First-principles data

- S at the Σ11 (332)[11̄0] symmetric tilt grain boundary in bcc Mo, substituting for Mo 0.6 Å from the boundary plane, one solute atom per 0.93 nm²: r²SCAN (remark: this method missed its lab check) energy change on moving the solute from a substitutional site in bulk Mo to the segregation site -1.59 eV